Compound	Space group	Case	Theory	Remark	Result
BPdPt	P2/m	+2.25% biaxial strain in the (001) plane	r²SCAN	-	N(E) within ~0.2 eV of E_F 0.272 states/eV per atom; strain-induced change in total energy 6.799 meV/atom; average of the two in-plane principal stresses (tension taken as positive) 3.325 GPa
FePdPt₆	Pmm2	on the lattice of FeCo6Pd	HISS	-	N(E) within ~0.2 eV of E_F 0.445 states/eV per atom; near-E_F spin polarization -38.11 %; maximum atom-resolved spin moment 3.385 μ_B
Pt₂SSe₅Sn	P3m1	-	LDA	doubtful: it relaxed to a cell whose proportions differ from the given one's by over 8%	N(E) within ~0.2 eV of E_F 0.178 states/eV per atom
F₆MoPb	R3̄	-	PBEsol	-	N(E) within ~0.2 eV of E_F 0.955 states/eV per atom; near-E_F spin polarization 100 %; maximum atom-resolved spin moment 1.059 μ_B
MoCu3	Fm-3m	-	LDA	-	N(E) within ~0.2 eV of E_F 0.776 states/eV per atom; ⟨v_F⟩ 2.558 10⁵ m/s
1T-zirconium ditelluride	P3̄m1	-1% uniaxial strain along [11-20]	LDA	-	N(E) within ~0.2 eV of E_F 0.322 states/eV per atom; ⟨v_F⟩ 4.500 10⁵ m/s
CaLu₃Se₄	Cmmm	on the lattice of CaLa3Se4	PBEsol	-	N(E) within ~0.2 eV of E_F 0.549 states/eV per atom; Hill shear modulus 16.02 GPa; aggregate Young's modulus Y (VRH) 39.66 GPa; Poisson's ratio (Voigt–Reuss–Hill average) 0.237; isotropic aggregate V_P 2.611 km s⁻¹; S-wave velocity of the polycrystalline material 1.532 km s⁻¹
ordered Hf₀.₅Zr₀.₅N	P6̄m2	started as P-6m2	optB88-vdW	-	N(E) within ~0.2 eV of E_F 0.270 states/eV per atom